Ta₃CrRu₄ intermetallic [Im3̄m, no. 229], on the lattice of V3CrRu4 | DFT (PBEsol) | mean distance to the nearest neighbour: 2.571 Å | mean distance from the Ta site to its 8 nearest neighbours: 2.571 Å
scandium tantalate [Pnc2, no. 30] | MACE-MPA-0+D3(BJ) (machine-learned potential) | lowest optical phonon at the zone centre (negative if imaginary): 126.5 cm⁻¹
WPtCu intermetallic [I4mm, no. 107] | r²SCAN+rVV10 | formation energy: 0.0 eV per atom
stibnite antimony trisulfide, +4.5% biaxial strain in the (001) plane, other dimensions held | rVV10 | energy relative to the unstrained cell: 22.45 meV/atom | mean in-plane stress, positive in tension: 2.787 GPa
Ta₃B₄ (tantalum boride) [Immm, no. 71] | DFT (PBEsol) (remark: without LO-TO splitting) | highest zone-center phonon: 779 cm⁻¹
Cd₃Mg₄S₆Se [R3m, no. 160] | PET-MAD-S 1.6 (machine-learned potential) | formation energy: -1.3 eV per atom
rock-salt SnTe [Fm-3m], +2% biaxial strain in the (111) plane | N12 | energy relative to the unstrained cell: 4.713 meV/atom | mean in-plane stress, positive in tension: 1.237 GPa
β-HfMo2O8 [C2/c], +3% uniaxial strain along [100] | r²SCAN+SOC | calculated band gap: 3.3 eV